Computed values

Cd₅HgS₅Te (P3m1) (at 4 GPa) was studied in PBE0 (remark: doubtful: the result may owe much to the strain of another method's geometry), where its calculated VBM–CBM gap equals 1.11 eV.

Ru₄CoAu₄ (I4/mmm) (biaxial ε∥ = -2.4%, (100) plane) was studied in HSE06, where its calculated VBM–CBM gap equals 0.00 eV.

Within r2SCAN, NiNb (Pm-3m) is found to have a DOS within ~0.2 eV of EF of 1.413 states/eV per atom and an average vF of 3.376 10⁵ m/s.

Within HSE06, Mn₃Co₂PtIr₂ (Fmm2) (remark: not the ground state; doubtful: the cells may be in different spin or electronic states, so their differences needn't come from the stated change) is found to have a DOS within ~0.4 eV of EF of 0.419 states/eV per atom and a largest atomic spin magnetic moment of 3.970 μB.